First-principles data

crystal  symmetry  method  highest polar LO phonon frequency [cm^-1]
defect stannite ZnIn2Se4  #121  r2SCAN and r2SCAN+rVV10  241
monoclinic CaSi7N10  #7  DFT (r2SCAN)  1208
hexagonal BaHfSi3O9  #188  DFT (r2SCAN)  1101
tetragonal ZrNbO4  #109  PBEsol+U  763
AgSO4·H2O  P-1  r2SCAN and HSE06  3406
orthorhombic NaZnF3  #62  DFT (r2SCAN)  503
cubic Ba2ZnIrO6  #225  r2SCAN and HSE06  690
rhombohedral Bi3InSe6  #160  r2SCAN and r2SCAN+rVV10  193
orthorhombic Ba2CdTe3  #62  r2SCAN and r2SCAN+rVV10  162
triclinic Ge2B2O5  #1  DFT (r2SCAN)  1418
monoclinic MnZrF6·5H2O  #5  r2SCAN+U+rVV10 and HSE06  3682
monoclinic RbAuCl4  #15  r2SCAN and r2SCAN+rVV10  361
tetragonal KSi  #142  DFT (r2SCAN)  367
β-Y2NCl3  #12  DFT (r2SCAN)  608
monoclinic Zn3TeS2  #9  DFT (r2SCAN)  330
tetragonal Ag3InAl2Se6  #82  r2SCAN and r2SCAN+rVV10  381